Calculated properties

Compound & Functional & Total energy change from the initial state [eV] \\
\hline
Si: the Si(001) surface with 2 Cl and 2 Ge added, structure 9b01ab & PBEsol & -1.43 \\